First-principles data

The reaction [C8H17S]* + MoCl5 → Cl* + [C8H17S]MoCl4 at a full inhibitor layer of 1-octanethiol (bound by OctSH + OH* → C8H17S* + H2O; 4.5 per nm²), less one molecule per cell, on amorphous Al2O3 with 7.2 OH/nm² (1.11 nm² cell) was studied in r2SCAN+rVV10 (remark: not checked against measurements; from a constrained structure, not a true saddle; one patch of a glass that a learned potential made; the slab has a lower form; the true top may be higher), where its transition-state level, with the zero of energy at the separated reactants equals -0.72 eV and its Ea from the adsorbed state equals 0.67 eV.